H-terminated Si(001)-(2×1), neutral Ga atom on Si's site, 2.36 nm² cell | r2SCAN+rVV10 (remark: a state is metallic, and so sensitive to the k-mesh) | mean length of the Ga atom's bonds to the host (in the second atomic layer): 2.41 Å | mean length of the Ga atom's bonds to the host (in the fourth atomic layer (between the dimer rows)): 2.40 Å | mean length of the Ga atom's bonds to the host (in the ninth atomic layer): 2.38 Å